| crystal | space group | case | method | result |
|---|---|---|---|---|
| Pt₂Cu | - | (0001)-oriented film, ~13 Å thick, outermost Pt replaced by Ni | HSE06 | computed band gap 0.0 eV |
| Ni₅Ga₆ (001) surface | Immm | 17.8 Å thick | PBEsol | surface energy 1.4 J/m2 |